DFT results

Calculations on FrGeF₅ (Imma, No. 74) with r²SCAN shifted to the HSE06 gap + spin-orbit coupling yield an onset of direct absorption at 1 per μm of 7.95 eV, a theoretical onset above band gap of 0.21 eV, an onset of direct absorption at 10 per μm of 8.53 eV, a direct absorption at 589 nm of 0.00 per μm and an efficiency of an ideal solar cell 0.5 μm thick by direct absorption of 0.0 %.